HSE06 predicts that Gd3NbO7(102) surface (space group P-1) (terminated by O over O and O, from the bulk band edges) has an electron affinity of 2.92 eV.
r2SCAN gives the (100) surface of Sc3InS (space group Pnma) (ending in Sc over In) an outer atoms move out from slab middle (Sc) of -0.24 Å.